First-principles data

[HISS] sapphire (aluminum oxide), Mn at the Al position (Mn_Al), net magnetization 4 μB (q = 0), 5 μB (q = -1) (remark: the carrier changes its orbital on the way; from an extrapolated curve; such barriers missed their lab check, and real ones can be far lower): classical hole-capture energy barrier from the crossing of the configuration-coordinate curves, initial charge -1 = 0.84 eV